Within r2SCAN, YSc2InN4 (P2/m) is found to have an elastic Debye temperature of 667.2 K.
Within PBEsol, Zn2Hg3Mg3Se8 (Cmm2) (lattice fixed to that of Cd3Hg3Zn2Se8) is found to have an elastic Debye temperature of 199.0 K.
NbZrHf2N4 (Cmmm) was studied in PBEsol, where its elastic Debye temperature equals 571.9 K.
Within PBEsol, AlIn2N3 (Immm) (lattice fixed to that of Sc2AlN3) is found to have an elastic Debye temperature of 674.0 K.
Within vdW-DF-cx, Pb2GeSn (P-4m2) is found to have an elastic Debye temperature of 146.4 K.
Within PET-OMat-S (machine-learned potential), PtK2F4 (Fmmm) is found to have an elastic Debye temperature of 167.5 K.
LuScSi2O7 (C2) was studied in PBEsol, where its elastic Debye temperature equals 542.5 K and its hole mass (harmonic mean over directions) equals 2.529 m_e.
Within PET-OMAD-S (machine-learned potential), Al4GaIn2N7 (Imm2) is found to have an elastic Debye temperature of 597.7 K.
Within PBEsol+U, Zn2SeTe (P3m1) is found to have an elastic Debye temperature of 242.6 K.
PtCuSn2 (P-3m1) was studied in PBE, where its elastic Debye temperature equals 219.2 K.
Within PBE, Hf3Zr3N8 (Imm2) is found to have an elastic Debye temperature of 466.4 K.
Within PBEsol, Cd4SSe2Te (Pm) is found to have an elastic Debye temperature of 177.7 K.
Within PBE, SnSiO4 (Cmmm) is found to have an elastic Debye temperature of 706.2 K.
AuAlO2 (R-3m) was studied in PBE, where its elastic Debye temperature equals 412.1 K.
Within PBEsol, MnAlSr2O5F (Pmmm) (remark: not the ground state) is found to have an elastic Debye temperature of 680.2 K.
Within GFN1-xTB (tight binding), Ga3In2P5 (C2) is found to have an elastic Debye temperature of 335.5 K.